We ran PW91 on Pb substituting for Ga (site 1 of 5) in Ga5InN6 [P3m1] (1 in 15) (remark: doubtful: the moment doesn't fit the electron count, so bands are partly filled on this k-mesh) and found that its total spin magnetic moment of the cell is 0.875 μB and its largest on-site spin moment is 0.133 μB.
When a P_Te center in antifluorite Rb2Te (1 in 8) is calculated with r²SCAN, the total spin magnetic moment of the cell is 1.001 μB and the largest on-site spin moment is 0.346 μB.
When a V_Ti (q = 0) center (site 2 of 2) in BaO6SrTi2 [#8] (30-atom cell) is calculated with GGA-PBEsol, the total spin magnetic moment of the cell is 4 μB and the largest on-site spin moment is 0.580 μB.
When a Cu_Ca center (site 1 of 3) in CaO2Zn [#156] (1 in 12) is calculated with r²SCAN, the total spin magnetic moment of the cell is 1 μB and the largest on-site spin moment is 0.621 μB.
We ran r²SCAN on a v_O (q = 0) center in cubic spinel CoO4V2 (28-atom cell) (remark: doubtful: the result may have an error that comes from the set-up or the analysis) and found that its total spin magnetic moment of the cell is 24 μB.
When an In_Si center in GeO4Si [#82] (under +2.25% of biaxial strain in the (001) plane, 1 in 4) is calculated with GGA-PBE, the total spin magnetic moment of the cell is 1 μB and the largest on-site spin moment is 0.150 μB.
When a Si_Al center (site 1 of 2) in Al2Se2Te2Zn [#5] (10% Si) is calculated with GGA-PBEsol (remark: doubtful: the moment doesn't fit the electron count, so bands are partly filled on this k-mesh), the total spin magnetic moment of the cell is 0.759 μB and the largest on-site spin moment is 0.120 μB.
We ran GGA-PBE on a Cl_S center in Al2CS [#160] (1 in 7) (remark: doubtful) and found that its total spin magnetic moment of the cell is 0.102 μB and its largest on-site spin moment is 0.002 μB.
When a vanadium substitutional on molybdenum in a sheet of MoSe2 (14.3% V) is calculated with GGA-PBEsol (remark: doubtful: the moment doesn't fit the electron count, so bands are partly filled on this k-mesh), the total spin magnetic moment of the cell is 0.556 μB and the largest on-site spin moment is 0.178 μB.
When Ni substituting for Cu (site 1 of 2) in Cu2InGaSe4 [I-4] (1 in 8) is calculated with GGA-PBEsol, the total spin magnetic moment of the cell is 1.074 μB and the largest on-site spin moment is 0.637 μB.
We ran PBE+U on Co substituting for Cr in a sheet of Cr2F3Cl3 (12.5% Co) and found that its total spin magnetic moment of the cell is 25 μB and its largest on-site spin moment is 3.040 μB.
We ran LDA on a V_Al (q = 0) center in AlAs [#119] (under +1.5% of biaxial strain in the (001) plane, 32-atom cell) (remark: doubtful: the moment doesn't fit the electron count, so bands are partly filled on this k-mesh) and found that its total spin magnetic moment of the cell is 1.67 μB and its largest on-site spin moment is 0.299 μB.
We ran PBE+D3(BJ) on a H_i (q = 0) center in wurtzite CGe [#186] (48-atom cell) and found that its total spin magnetic moment of the cell is 1 μB and its largest on-site spin moment is 0.163 μB.
We ran GGA-PBEsol on a Sr_La center (next to 4 F and 3 N) in F3La2N3Y2 [#6] (12.5% Sr) (remark: doubtful) and found that its total spin magnetic moment of the cell is 0.087 μB and its largest on-site spin moment is 0.013 μB.
When a F_i (q = 0) center in rutile (O2Ti) (24-atom cell) is calculated with RPBE, the total spin magnetic moment of the cell is 1 μB and the largest on-site spin moment is 0.297 μB.
When a V_Zn (q = 0) center (site 2 of 2) in MgTe3Zn2 [#115] (24-atom cell) is calculated with GGA-PBEsol (remark: doubtful), the total spin magnetic moment of the cell is 0.295 μB and the largest on-site spin moment is 0.048 μB.